{"compound": "Ir3Hf2Y2", "space_group": "#166", "method": "MACE-MPA-0 (machine-learned potential)", "elastic tensor component C44 [GPa]": 55.38, "VRH Poisson's ratio": 0.298, "longitudinal acoustic velocity (polycrystalline average) [km s⁻¹]": 3.472, "transverse elastic wave velocity in the polycrystal [km s⁻¹]": 1.863, "Debye temperature ΘD from the average sound velocity [K]": 223.9}
{"compound": "NiPt2Y3", "space_group": "#123", "method": "r2SCAN+rVV10", "calculated band gap [eV]": 0.00}
{"compound": "CsCl-type AlRh", "method": "PBEsol+DMFT", "long-time d-shell moment in the paramagnet (maximum over sites) [μ_B]": 0.033, "largest instantaneous d-shell moment m_inst [μ_B]": 1.120}
{"compound": "VNb8", "space_group": "#139", "system": "neutral point defect Va_Nb (8-fold site), supercell of 27 atoms, under vanadium-rich conditions", "method": "DFT-HSE06", "remark": "doubtful: it includes the strain energy of another functional's geometry", "energy of formation [eV]": 2.83}
{"compound": "ZnCu2SiSe4", "space_group": "#31", "system": "point defect In_Zn, 1 out of 4", "method": "DFT-PBEsol", "energy of substitution [eV]": 1.22}
{"compound": "IrAsTe(010) slab", "space_group": "#29", "system": "slab thickness = 12.3 Å", "method": "DFT-r2SCAN", "ionization potential (IP) [eV]": 5.14}
{"compound": "TlPdF3", "space_group": "Pm-3m", "system": "neutral Pd vacancy, 40-atom cell, from the pure elements", "method": "OFR2", "remark": "doubtful: it includes the strain energy of another functional's geometry", "energy of formation [eV]": -0.75}
{"compound": "TiPo(11-20) slab", "space_group": "#194", "system": "slab thickness = 5.6 Å", "method": "DFT-PBEsol", "surface energy σ [J m⁻²]": 0.73}
{"compound": "GaPdY(001) slab", "space_group": "#62", "system": "slab thickness = 11.3 Å", "method": "DFT-HSE06", "mean density of states in a window of roughly ±0.2 eV centred on EF [states/eV per atom]": 0.516}
{"compound": "Al3GaN2As2", "space_group": "#156", "system": "point defect Si_As (next to 4 Al), 1 out of 8", "method": "DFT-PBEsol", "mean density of states in a window of roughly ±0.4 eV centred on EF [states/eV per atom]": 0.166}
{"compound": "CuIrSrO5", "space_group": "#15", "method": "DFT-r2SCAN", "total magnetic moment per atom [μ_B/atom]": 0.25}
{"compound": "Cu4NiZr", "space_group": "#216", "system": "vanadium substituting for Zr, 12.5% V-doped", "method": "DFT (LDA)", "mean density of states in a window of roughly ±0.4 eV centred on EF [states/eV per atom]": 0.505}
{"compound": "Zn2Cd3MgO6", "space_group": "#8", "system": "point defect Hg_Cd (site 1 of 3), 1 out of 6", "method": "DFT-r2SCAN", "a-axis length [Å]": 18.56, "length of lattice vector b [Å]": 3.408, "unit cell dimension c [Å]": 5.240, "average of the 4 shortest interatomic distances from the doping site [Å]": 2.307, "lattice volume change on a per-atom basis [%]": 0.028}
{"compound": "orthorhombic CaZrO3", "space_group": "Pnma", "system": "Ta substituting for Ca, 1 in 8", "method": "vdW-DF", "net magnetic moment of the simulation cell (spin only) [μ_B]": 1, "maximum local spin moment [μ_B]": 0.561}
{"compound": "MoHf2Si2", "space_group": "#127", "method": "DFT-r2SCAN", "a-axis length [Å]": 6.655, "unit cell dimension c [Å]": 3.747, "mass per unit volume [g/cc]": 10.19, "average nearest-neighbor distance ⟨dNN⟩ [Å]": 2.541, "Hf–neighbour distance averaged over the 6 closest atoms [Å]": 2.724}
{"compound": "AgAuZr2(100) slab", "space_group": "#139", "system": "slab thickness = 8.5 Å", "method": "DFT-r2SCAN", "average nearest-neighbor distance ⟨dNN⟩ [Å]": 2.911, "film thickness measured between the outermost atomic centers [Å]": 6.467, "minimum nearest-neighbour distance [Å]": 2.898}